{"formula": "clean Ru(0001) vs. amorphous Ta2O5 with 4.7 OH/nm²", "case": "initial uptake of (1,3-cyclohexadiene)(p-cymene)ruthenium with no inhibitor, gas-phase precursor at a pressure of 10 Pa", "xc": "transition-state theory on rev-vdW-DF2//r²SCAN+rVV10 (no better than guessing on published processes)", "remark": "this method missed its lab check on sticking probabilities; first steps on ideal surfaces, not a film's selectivity; one patch of a glass that a learned potential made; the limits are for a further step that takes 1 s or no time; the slab has a lower form; this approach missed its lab check on selectivity; uptake on Ru(0001) may be too high; uptake on Ta2O5 may be too low", "lower bound on log10(r_uptake on Ru(0001) / r_uptake on Ta2O5) at 150 °C": 3.8, "lower bound on log10(r_uptake on Ru(0001) / r_uptake on Ta2O5) at 250 °C": 4.4, "lower bound on log10(r_uptake on Ru(0001) / r_uptake on Ta2O5) at 350 °C": 4.8, "upper limit of log10 of the uptake rate on Ru(0001) over that on Ta2O5 at 150 °C": 12.6, "upper limit of log10 of the uptake rate on Ru(0001) over that on Ta2O5 at 250 °C": 14.2, "upper limit of log10 of the uptake rate on Ru(0001) over that on Ta2O5 at 350 °C": 15.2}